r²SCAN+rVV10 run on a free-standing (110) film of 5 cation layers cut from polar orthorhombic (Pmn21) HfO2, indexed on a 3.4 × 5.1 × 3.8 Å cell, with 2 H2O taken up on each face per 47 Å² cell (remark: this method missed its lab check) finished: specific surface energy (mean of both faces, relative to the crystal and free H2O at 0 K) = 0.54 J/m^2, integral adsorption energy per H2O, starting from the uncovered film (negative for exothermic uptake) = -1.627 eV
LDA on r²SCAN+rVV10 geometries run on t-ZrO2 (110) slab in vacuum (P42/nmc, 12 cation layers), indexed on a 3.6 × 3.6 × 5.2 Å cell, bare (remark: not checked against measurements; it may have no barrier to the lower form; only metastable) finished: specific surface energy (mean of both faces) = 2.04 J/m^2, excess energy over the monoclinic bulk crystal (space group P21/c) = 335.0 meV per cation, absolute value of the vacuum-level discontinuity across the film = 0.01 eV
HSE06 on r²SCAN+rVV10 geometries run on a free-standing (010) film of 6 cation layers cut from monoclinic (P21/c) Hf0.5Zr0.5O2, Hf and Zr in alternate planes, with 2 NH3 taken up on each face per 27 Å² cell (remark: not checked against measurements) finished: specific surface energy (mean of both faces, relative to the crystal and free NH3 at 0 K) = 0.78 J/m^2, E_form from bulk monoclinic P21/c and free molecular NH3 at 0 K = 215.3 meV per cation, integral adsorption energy per NH3, starting from the uncovered film (negative for exothermic uptake) = -0.477 eV